{"compound": "YSe2", "space_group": "P21/c", "method": "HSE06 + SOC", "undoped Seebeck coefficient at room temperature in the density-of-states scattering model [μV/K]": -541, "undoped Seebeck coefficient at 600 K in the density-of-states scattering model [μV/K]": -230, "undoped Seebeck coefficient at 900 K in the density-of-states scattering model [μV/K]": -130}
{"compound": "Ba4Mn3O7(BO3)", "space_group": "Amm2", "method": "r2SCAN+U and HSE06", "maximum polar-mode LO frequency ω_LO [cm^-1]": 1323}